Computed values

When splitting of chemisorbed COH into adsorbed CO and a hydrogen adatom on Si-terminated Mo5Si3(110) is calculated with r²SCAN+rVV10//rev-vdW-DF2 (remark: the same calculation in rev-vdW-DF2 missed its lab check), the E_a from the adsorbed reactant is 1.17 eV.
We ran r²SCAN+rVV10 on the etch step (*O)3SiCl + H2O(g) → (*O)2SiCl(OH) + *OH (H2O breaking the Si-O back bond) on (101)-oriented α-cristobalite SiO2 with 4.9 single surface silanol groups per square nanometer (1.63 nm² cell) and found that its zero-point vibrational energy (ZPVE) correction to the barrier height from the adsorbed state is -0.09 eV, its zero-point energy correction to the TS energy with respect to the isolated reactants is 0.00 eV, its ZPE correction to E_ads (before reaction) is 0.09 eV and its zero-point energy correction to the reaction energy relative to the separated reactants is 0.10 eV.
When the reaction [C2H3O2]* + HfCpCl3 → Cl* + [C2H3O2]Hf(C5H5)Cl2 (HfCpCl3 = trichloro(cyclopentadienyl)hafnium) at a full inhibitor layer of acetic acid (bound by AcOH + NH2* → C2H3O2* + NH3; 4.3 per nm²), less one molecule per cell, on a-Si3N4 slab terminated by NH2 (4.3 nm⁻²) and NH (4.3 nm⁻²) (1.16 nm² cell, gas at 10 Pa) is calculated with transition-state theory on ωB97M-V//r²SCAN+rVV10 (remark: not checked against measurements; its edge-sharing tetrahedra may be unusually reactive; one patch of a glass that a learned potential made; the slab has a lower form; with estimated vibrations), the lg(r_net / s⁻¹) per site, competing pathways excluded, T = 150 °C is -11.9, the lg(r_net / s⁻¹) per site, competing pathways excluded, T = 250 °C is -7.1 and the lg(r_net / s⁻¹) per site, competing pathways excluded, T = 350 °C is -5.5.
We ran rev-vdW-DF2 on the band of the symmetric Si-C stretch of CH3 bonded to Si (mixed with the skeletal bend at Si bonded to two C, N and O; one mode per cell) at the reacting site after the step O-H* + SiMe2(NMe2)2 → O-SiMe2(NMe2)* + HNMe2 on hydroxylated α-Al2O3(0001) with a bridging OH density of 15.3 nm⁻² (1.4 nm² cell) (remark: the product may have lower forms) and found that its d_avg of the bonds involved in the stretching mode is 1.885 Å.
We ran HSE06 on r²SCAN+rVV10 geometries on w-GaN:Y with Y at 33.3% of cation sites ((0001) film at -2% biaxial strain, one quasi-random Ga32Y16N48 cell, uniform polarization reversal through the layered hexagonal structure) and found that its calculated band gap (at the transition state) is 2.6 eV.
When AlH2(N(CH3)2) on the Al/Co-terminated CoAl(110) surface is calculated with RPBE//rev-vdW-DF2 (remark: the same calculation in rev-vdW-DF2 missed its lab check on binding energies), the Gibbs adsorption energy within the harmonic approximation at 200 °C and 10 Pa is -1.65 eV, the Gibbs adsorption energy within the harmonic approximation at 300 °C and 10 Pa is -1.41 eV and the Gibbs adsorption energy within the harmonic approximation at 400 °C and 10 Pa is -1.17 eV.
We ran DLPNO-CCSD(T)/CBS//B3LYP-D4 plus ωB97M-V/SMD solvation on the HF-facilitated reaction of water with SiH3-F that breaks the Si–F bond in aqueous solution (3 further explicit waters, etchant at 1 mol/L, associative path) (remark: this method missed its lab check; no saddle was found, so a constrained structure stands in for it) and found that its ΔG of TS1 for Si-O bond formation at 25 °C with respect to the separate reactants is 29.4 kJ/mol.
When a Hf atom (bonded to 3 N and 5 C, and to 2 O of the surface) of intact adsorbed HfCp(NMe2)3 on Mo(110) surface with a 1/2 ML (2×1) oxygen overlayer in threefold sites (coverage 0.89 per nm²) is calculated with r²SCAN ΔSCF on r²SCAN+rVV10 geometries (remark: not checked against measurements; at best metastable, as a reacted form is lower; less sure for a transition metal in a compound), the core-level Hf 4f7/2 binding-energy shift (relative to Hf bonded to 3 N and 5 C in gaseous HfCp(NMe2)3, after adding the adsorbate-free surface's work function) is 1.02 eV, the initial-state part of the Hf 4f7/2 shift (relative to Hf bonded to 3 N and 5 C in gaseous HfCp(NMe2)3, after adding the adsorbate-free surface's work function) is 2.66 eV and the final-state (screening) part of the Hf 4f7/2 shift (relative to Hf bonded to 3 N and 5 C in gaseous HfCp(NMe2)3, after adding the adsorbate-free surface's work function) is -1.64 eV.
We ran r²SCAN+rVV10 on a regular Zn–O bond near the a-SiO2/a-InGaZnO4 interface (model 2) (0.1 Å into the amorphous SiO2 from interface 1, total charge 0, reaction: Zn-O + H2O → Zn-OH + H-O) (remark: one path at one site in one model; not checked against measurements) and found that its reverse barrier is 0.67 eV.
We ran scalar-relativistic PBE0 on a free pair of neutral fluorine and rubidium atoms (lowest electronic state found, relative to the separate atoms) (remark: not checked against measurements) and found that its potential energy of interaction with the atoms 1.6 Å apart is -0.166 eV and its potential energy of interaction with the atoms 1.8 Å apart is -3.245 eV.
When the reaction [C2H3O2]* + HfI4 → I* + [C2H3O2]HfI3* at a full inhibitor layer of acetic acid (bound by AcOH → C2H3O2* + ½ H2; 7.6 per nm²), less one molecule per cell, on bare Ru(0001) (1.57 nm² cell, gas at 10 Pa) is calculated with transition-state theory on rev-vdW-DF2//r²SCAN+rVV10 (remark: not checked against measurements; a higher saddle may lie on the way; from a constrained structure, not a true saddle; the top may be a constrained point on the way into the layer; with estimated vibrations), the log10(k/s⁻¹) from the adsorbed state at 250 °C is 6.5.
When the reaction Ni(iPr-dad)2* → Ni(CH3CH(CH3)NCHCHNC(CH3)CH3)(iPr-dad)* + H* on Ni/Si-terminated NiSi(111) precovered with 13.0 Si per nm² (1.54 nm² cell, iPr-dad: 1,4-diisopropyl-1,4-diazabutadiene) is calculated with RPBE//rev-vdW-DF2 (remark: the search may have missed a lower arrangement of the layer; the reactant is unbound in this method, so this means little), the E_a from the adsorbed reactant is 0.96 eV.
When AlEt3 adsorbed on bare Cu2O(111) (coverage 0.81 per nm², intact) is calculated with r²SCAN+rVV10 (remark: not checked against measurements; distant slab atoms move, so it may depend on the cell's size; counts from the monomer, though the vapour can be largely dimers; the surface is metastable, as it has a lower form; at best metastable, as a reacted form is lower in r2SCAN+rVV10), the energy of adsorption, negative when adsorption is favorable is -2.97 eV.
When monoclinic (P21/c) Hf0.5Zr0.5O2 with La on 3.12% of the cation sites, Al on 3.12% of the cation sites and compensating vacancies on 1.56% of the O sites (stress-free, one quasi-random Hf15Zr15LaAlO63 cell) is calculated with r²SCAN+rVV10, the density is 7.793 g/cm3 and the effective IR-active phonon frequency is 336 1/cm.
We ran r2SCAN on O at the (10-11)[1-210] symmetric tilt grain boundary in hcp Ti (one solute atom per 0.78 nm²) (remark: this method missed its lab check) and found that its minimum segregation energy over all sites, relative to an interstitial site in bulk Ti (negative if bound) is -0.05 eV.
When P-doped Si3Ge (P-4m2, 2.08% of Ge sites substituted, 2.5×10²⁰ cm⁻³) (ordered alloy, periodic array of neutral dopants, at the undoped r2SCAN lattice, no spin-orbit coupling) is calculated with LAK on r²SCAN geometries (remark: the same calculation in HSE06 missed its lab check; the sampled k-points may miss some valleys), the E_F − E_VBM is 1.126 eV, the optical effective mass of the conduction electrons is 0.458 m0 and the unscreened plasma frequency is 0.869 eV.
When the gallium-aluminum pair (Ga_i–Al_Ga) in β-Ga2O3 (charge +3, on the Ga site with 4 O at 1.84 to 1.87 Å, atom: Ga with 4 O at 1.75 to 1.92 Å and 1 Ga at 2.61 Å, part of the defect) is calculated with r2SCAN, the ground-state partial charge on gallium from Bader analysis is 1.86 e.
When rutile TiO2 with 3 Sc for Ti and 1 interstitial Sc in 12 formula units (lowest arrangement found, stress-free, space group P1) is calculated with r²SCAN+rVV10 (remark: not checked against measurements; the rutile cell can't hold a distortion that may lower it), the normalized projection of the VBM onto O atoms is 0.97, the Ti contribution to the conduction band minimum is 0.92 and the O contribution to the conduction band minimum is 0.06.
When melt-quenched SiOCH thin film on CsCl-type IrAl(110) (layer of 54 atoms per nm², mean of 2 samples, 101 Å² surface cell) is calculated with r2SCAN (remark: not checked against measurements; a learned potential made the layer; a wider cell would probably scatter more), the fraction of reflected electrons with conserved in-plane wavevector is 0.83 and the interband reflection probability of electrons is 0.07.
When the reactant-complex minimum on the gas-phase potential energy surface for C6H5NH2 + Si(OH)(OSiH3)3 → H2O + Si(OSiH3)3(NHC6H5) (singlet; second reactant: a molecular model of a lone silanol; surface modeled: silica) is calculated with ωB97X-D3(BJ), the d(Si–N) for the bond formed by the reaction is 3.27 Å and the Mayer bond order of the new Si–N bond made by the reaction is 0.03.
When monoclinic (P21/c) Hf0.5Zr0.5O2 with Ti on 12.5% of the cation sites (stress-free, one quasi-random Hf14Zr14Ti4O64 cell) is calculated with LDA, the mean static k value at fixed strain is 20.6, the lowest principal static dielectric constant at constant strain is 16.1, the intermediate principal low-frequency dielectric constant at constant strain, ionic plus electronic is 21.8 and the largest eigenvalue of the static dielectric tensor at fixed strain is 23.9.
We ran optB88-vdW//r²SCAN+rVV10 on the reaction H2 → H* + H* on Co(0001)-(1×1)-H with H in fcc sites (0.84 nm² cell) (remark: r2SCAN+rVV10 missed its lab check on barriers) and found that its barrier height measured from the adsorbed state is 1.50 eV and its transition-state level, with the zero of energy at the separated reactants is 1.44 eV.
When an aluminum-for-hafnium substitution in m-HfO2 (charge +1, spin 1, about C1 symmetry, nucleus: O with 3 Hf at 2.05 to 2.15 Å, 4.65 Å from the atom with the most spin) is calculated with HSE06 (remark: a lower, rearranged state exists), the isotropic ¹⁷O HFCC is -6.61 MHz, the anisotropic ¹⁷O hyperfine coupling constant b (A∥ = a + 2b) is -7.37 MHz, the site spin magnetisation (Voronoi-cell integration) is 0.085 electrons, the s-orbital spin population in the atom's PAW sphere is 0.002 electrons and the N_p↑ − N_p↓ in the atom's PAW sphere is 0.076 electrons.
We ran PBEsol on r²SCAN geometries on a cobalt-for-titanium substitution in NTi2 in P42/mnm (rich limits set by the pure elements or spontaneous vacancies, ignoring other compounds) (remark: not checked against measurements) and found that its Co impurity formation energy in the Ti-rich limit, referenced to bulk Co is 2.41 eV and its Co impurity formation energy in the N-rich limit, referenced to bulk Co is 0.20 eV.